Simulation summary

ScPdGa (P63/mmc); r²SCAN; number of electrons in occupied 3d states per Sc atom: 1.8; centre of gravity of the occupied Sc 3d states with respect to the Fermi energy: -2.10 eV; number of electrons in occupied 4d states per Pd atom: 9.2; centre of gravity of the occupied Pd 4d states with respect to the Fermi energy: -3.56 eV; number of electrons in occupied 4s states per Ga atom: 1.2; centre of gravity of the occupied Ga 4s states with respect to the Fermi energy: -6.62 eV
Sr₂NpMoO₆ (P2₁/c); r²SCAN+U; number of electrons in occupied 2p states per O atom: 4.9; mean energy of the filled oxygen 2p states measured from the valence band edge: -3.78 eV
Hf2Au2In (P42/mnm); r²SCAN; number of electrons in occupied 5d states per Hf atom: 3.1; centre of gravity of the occupied Hf 5d states with respect to the Fermi energy: -2.92 eV; number of electrons in occupied 5d states per Au atom: 9.4; centre of gravity of the occupied Au 5d states with respect to the Fermi energy: -6.07 eV; number of electrons in occupied 5s states per In atom: 1.2; centre of gravity of the occupied In 5s states with respect to the Fermi energy: -6.43 eV
Rb₂H₂P₂O₆·2H₂O (P2₁/c); r²SCAN; number of electrons in occupied 4p states per Rb atom: 6.0; mean energy of the filled rubidium 4p states measured from the valence band edge: -8.61 eV; number of electrons in occupied 1s states per H atom: 0.4; mean energy of the filled hydrogen 1s states measured from the valence band edge: -6.88 eV; number of electrons in occupied 3p states per P atom: 1.5; mean energy of the filled phosphorus 3p states measured from the valence band edge: -5.15 eV
Ba₂AgGa₃Ge₄ (P4̄m2); r²SCAN; number of electrons in occupied 5p states per Ba atom: 5.9; centre of gravity of the occupied Ba 5p states with respect to the Fermi energy: -13.92 eV; number of electrons in occupied 4d states per Ag atom: 9.8; centre of gravity of the occupied Ag 4d states with respect to the Fermi energy: -5.02 eV; number of electrons in occupied 4s states per Ga atom: 1.2; centre of gravity of the occupied Ga 4s states with respect to the Fermi energy: -6.77 eV
Sc₃PtAl₃Sn₂ (P6̄2m); r²SCAN; number of electrons in occupied 3d states per Sc atom: 1.9; centre of gravity of the occupied Sc 3d states with respect to the Fermi energy: -2.23 eV; number of electrons in occupied 5d states per Pt atom: 9.0; centre of gravity of the occupied Pt 5d states with respect to the Fermi energy: -4.71 eV; number of electrons in occupied 3p states per Al atom: 2.3; centre of gravity of the occupied Al 3p states with respect to the Fermi energy: -4.10 eV
Na₈AuHg₂ (C2/m); r²SCAN; number of electrons in occupied 5d states per Au atom: 9.9; centre of gravity of the occupied Au 5d states with respect to the Fermi energy: -4.15 eV; number of electrons in occupied 5d states per Hg atom: 10; centre of gravity of the occupied Hg 5d states with respect to the Fermi energy: -7.56 eV
C9H6O2 (P-1); r²SCAN+rVV10; number of electrons in occupied 2p states per C atom: 2.7; mean energy of the filled carbon 2p states measured from the valence band edge: -4.61 eV; number of electrons in occupied 1s states per H atom: 0.6; mean energy of the filled hydrogen 1s states measured from the valence band edge: -6.40 eV; number of electrons in occupied 2p states per O atom: 4.6; mean energy of the filled oxygen 2p states measured from the valence band edge: -4.60 eV
Y₂AgHg (Fm3̄m); r²SCAN; number of electrons in occupied 4d states per Y atom: 2.2; centre of gravity of the occupied Y 4d states with respect to the Fermi energy: -1.93 eV; number of electrons in occupied 4d states per Ag atom: 9.7; centre of gravity of the occupied Ag 4d states with respect to the Fermi energy: -5.11 eV; number of electrons in occupied 5d states per Hg atom: 9.8; centre of gravity of the occupied Hg 5d states with respect to the Fermi energy: -7.73 eV
Cs₅CrCl₈ (Cmmm); r²SCAN+U+rVV10; number of electrons in occupied 5p states per Cs atom: 6.0; mean energy of the filled cesium 5p states measured from the valence band edge: -6.21 eV; number of electrons in occupied 3d states per Cr atom: 4.4; mean energy of the filled chromium 3d states measured from the valence band edge: -1.68 eV; number of electrons in occupied 3p states per Cl atom: 5.7; mean energy of the filled chlorine 3p states measured from the valence band edge: -0.96 eV
ScNi2Sn (P63/mmc); r²SCAN; number of electrons in occupied 5p states per Sn atom: 3.2; centre of gravity of the occupied Sn 5p states with respect to the Fermi energy: -3.36 eV
Tutton's salt K₂Zn(SO₄)₂·6H₂O; r²SCAN; number of electrons in occupied 3p states per S atom: 1.2; mean energy of the filled sulfur 3p states measured from the valence band edge: -5.60 eV; number of electrons in occupied 2p states per O atom: 5.0; mean energy of the filled oxygen 2p states measured from the valence band edge: -2.98 eV
CsUSe₂F (P2₁/m); r²SCAN+rVV10; number of electrons in occupied 4p states per Se atom: 4.6; mean energy of the filled selenium 4p states measured from the valence band edge: -2.34 eV; number of electrons in occupied 2p states per F atom: 5.4; mean energy of the filled fluorine 2p states measured from the valence band edge: -6.10 eV
Cs₂MgNiBr₆ (R3̄m); r²SCAN+U+rVV10; number of electrons in occupied 5p states per Cs atom: 6.0; mean energy of the filled cesium 5p states measured from the valence band edge: -6.55 eV; number of electrons in occupied 3d states per Ni atom: 8.3; mean energy of the filled nickel 3d states measured from the valence band edge: -3.53 eV; number of electrons in occupied 4p states per Br atom: 5.7; mean energy of the filled bromine 4p states measured from the valence band edge: -1.45 eV
Mn4Fe8GeSi3 (R-3m); r²SCAN; number of electrons in occupied 4p states per Ge atom: 3.2; centre of gravity of the occupied Ge 4p states with respect to the Fermi energy: -4.67 eV; number of electrons in occupied 3p states per Si atom: 3.2; centre of gravity of the occupied Si 3p states with respect to the Fermi energy: -4.64 eV
Y₃O₄Br (Cmcm); r²SCAN; number of electrons in occupied 4d states per Y atom: 1.2; mean energy of the filled yttrium 4d states measured from the valence band edge: -1.97 eV; number of electrons in occupied 2p states per O atom: 4.9; mean energy of the filled oxygen 2p states measured from the valence band edge: -1.39 eV; number of electrons in occupied 4p states per Br atom: 5.4; mean energy of the filled bromine 4p states measured from the valence band edge: -1.75 eV
La₂MgIn₉ (P4/mmm); r²SCAN; number of electrons in occupied 5d states per La atom: 2.5; centre of gravity of the occupied La 5d states with respect to the Fermi energy: -2.18 eV; number of electrons in occupied 4f states per La atom: 0.1; centre of gravity of the occupied La 4f states with respect to the Fermi energy: -1.18 eV; number of electrons in occupied 5s states per In atom: 1.2; centre of gravity of the occupied In 5s states with respect to the Fermi energy: -5.17 eV
Ca₂Si₅N₈ (Cc); r²SCAN; number of electrons in occupied 3p states per Si atom: 1.1; mean energy of the filled silicon 3p states measured from the valence band edge: -4.93 eV; number of electrons in occupied 2p states per N atom: 4.6; mean energy of the filled nitrogen 2p states measured from the valence band edge: -3.24 eV
AlTiO₃ (P1); r²SCAN+U; number of electrons in occupied 3p states per Al atom: 0.6; mean energy of the filled aluminum 3p states measured from the valence band edge: -6.44 eV; number of electrons in occupied 3d states per Ti atom: 2.1; mean energy of the filled titanium 3d states measured from the valence band edge: -3.38 eV; number of electrons in occupied 2p states per O atom: 5.1; mean energy of the filled oxygen 2p states measured from the valence band edge: -5.15 eV
PtAgAu14 (Amm2); r²SCAN; number of electrons in occupied 5d states per Pt atom: 9.2; centre of gravity of the occupied Pt 5d states with respect to the Fermi energy: -2.34 eV; number of electrons in occupied 4d states per Ag atom: 9.9; centre of gravity of the occupied Ag 4d states with respect to the Fermi energy: -4.40 eV; number of electrons in occupied 5d states per Au atom: 9.8; centre of gravity of the occupied Au 5d states with respect to the Fermi energy: -4.21 eV
Nb₆VAl (Cmmm); r²SCAN; number of electrons in occupied 4d states per Nb atom: 4.3; centre of gravity of the occupied Nb 4d states with respect to the Fermi energy: -1.82 eV; number of electrons in occupied 3d states per V atom: 3.8; centre of gravity of the occupied V 3d states with respect to the Fermi energy: -1.34 eV; number of electrons in occupied 3p states per Al atom: 2.3; centre of gravity of the occupied Al 3p states with respect to the Fermi energy: -2.53 eV
KZnAsSe₃ (P2₁/m); r²SCAN+rVV10; number of electrons in occupied 3p states per K atom: 6.0; mean energy of the filled potassium 3p states measured from the valence band edge: -13.60 eV; number of electrons in occupied 3d states per Zn atom: 10; mean energy of the filled zinc 3d states measured from the valence band edge: -6.39 eV; number of electrons in occupied 4s states per As atom: 1.9; mean energy of the filled arsenic 4s states measured from the valence band edge: -9.76 eV
SrAg₂MgCl₆ (R3); r²SCAN+rVV10; number of electrons in occupied 4d states per Ag atom: 9.9; mean energy of the filled silver 4d states measured from the valence band edge: -1.71 eV; number of electrons in occupied 3p states per Cl atom: 5.7; mean energy of the filled chlorine 3p states measured from the valence band edge: -2.77 eV
Sc₂Au₆In (C2/m); r²SCAN; number of electrons in occupied 5p states per In atom: 2.6; centre of gravity of the occupied In 5p states with respect to the Fermi energy: -3.77 eV